First-principles data

gaseous AlFBr2, name: dibromofluoroaluminium
functional: ωB97M-V without VV10//ωB97X-D3(BJ)
permanent dipole moment: 0.65 D